Simulation summary

## H-covered Si(001)-2×1, reaction Si3H8(g) + H* → SiH3* + Si2H6(g) (exchange with a surface group; the molecule's Si atom gives one of its own H atoms to the leaving group, and takes the surface's) at a surface Si atom, 2.36 nm² cell
ωB97M-V//r2SCAN+rVV10 results
remark: not checked against measurements
energy barrier measured from the adsorbed state: 1.90 eV
ETS − E(separated reactants): 1.29 eV
reverse activation barrier measured from the adsorbed final state: 1.93 eV
maximum uphill energy along the full pathway through desorption, from any state to any later one: 1.90 eV

## non-crystalline SiO2 with 4.1 F atoms per square nanometre, ligand transfer F* + AlCl(CH3)2 → Cl* + AlF(CH3)2, which hands Cl to a top Si atom (originally bonded to 3 O and 1 F), periodic surface cell, 1.45 nm² in area
r2SCAN+rVV10 results
remark: this method missed its lab check on barriers; a higher saddle may lie on the way; one patch of a glass that a learned potential made
energy barrier from the adsorbed state: 1.04 eV
ETS − E_separated reactants: 0.24 eV
effective activation energy Ea,eff (largest uphill climb from any state to a later one, desorption included): 1.15 eV